Computed values

Within PBEsol on HSE06 geometries, Be on Ga's site next to Zn on Ga's site in wurtzite GaN (space group P63mc) (charge -1, spin 1/2, about C1 symmetry, nucleus: Ga with 4 N at 1.94 to 1.95 Å, 1.95 Å from the atom with the most spin) is found to have an e²qQ/h for ⁶⁹Ga of 6.86 MHz and a local spin population from Voronoi analysis of -0.001 electrons.
Re on the Ga site in β-gallium oxide (charge +2, spin 1, on the Ga site with 6 O at a mean 2.00 Å, about C1 symmetry, nucleus: Ga with 6 O at 1.90 to 2.18 Å, 3.14 Å from the atom with the most spin) was studied in DD-PBE0 on HSE06 geometries, where its e²qQ/h for ⁶⁹Ga equals 12.5 MHz and its local spin population from Voronoi analysis equals 0.011 electrons.